DFT results

RuNiGe<sub>4</sub> (space group R-3m, No. 166), (11-20) surface, 4.1 Å thick / DFT-PBE / surface energy γ 0.88 J m-2
Co3Au (space group Pm-3m), (111) surface, 8.4 Å film / DFT (LDA) (remark: doubtful: it includes the strain energy of another functional's geometry) / surface energy γ 2.02 J m-2
Al<sub>2</sub>O<sub>3</sub> (space group R-3, No. 148), (11-20) surface, 7.3 Å thick / SevenNet-l3i5 (machine-learned potential) / surface energy γ 1.61 J m-2 [measured: Al2O3 (phase not stated): mean surface energy 0.905 J/m² (polycrystal)]
tsumgallite (HGaO<sub>2</sub>), (010) surface, 7.4 Å thick / DFT (LDA) (remark: doubtful: it includes the strain energy of another functional's geometry) / surface energy γ 1.94 J m-2
t-HfO<sub>2</sub>, (100) surface, 14.4 Å thick / DFT-PBE / surface energy γ 1.00 J m-2
NiAs-type VP, (10-10) surface, 8.0 Å thick / DFT-PBE (remark: doubtful: it includes the strain energy of another functional's geometry) / surface energy γ 1.60 J m-2
Sc2AlN3 (space group Cmc21), (100) surface, 16.0 Å film / PET-OMat-S (machine-learned potential) / surface energy γ 1.38 J m-2
CuGaS2 (space group P3m1), (11-20) surface, 7.6 Å film / MACE-MPA-0 (machine-learned potential) / surface energy γ 0.27 J m-2